Formula & Symmetry & Case & Theory & Remark & Calculated band gap [eV] \\
\hline
Cr3Rh13 & Amm2, orthorhombic & P = 16 GPa & DFT (r2SCAN) & - & 0.00 \\
Y2Ga4ScAlN8 & Amm2 & -1% uniaxial strain along [001] & DFT-PBEsol & - & 1.46 \\
Cs3Rb2CuSbP & R3m & - & GW (G0W0 from HSE06) & - & 2.02 \\
C14H18Br2At2N2 & P-1, triclinic & +0.75% uniaxial strain parallel to [100] & DFT (r2SCAN) & - & 2.69 \\
C10H16N2O2 & P-1, triclinic & P = 1.5 GPa & vdW-DF-cx & - & 2.75 \\
Cr4PdAlS8 & F-43m, cubic & up-up-down-down antiferromagnetic order & DFT-PBEsol & - & 0.00 \\
lead aluminate & P2_1/m, monoclinic & - & HSEsol & - & 3.83 \\
Ag2BiGaSe4 & P1, triclinic & P1 ordering & MS-PBEl & doubtful: the cells may differ in a second way, such as a distortion that only some of them made, so their differences needn't come from the stated change & 0.00 \\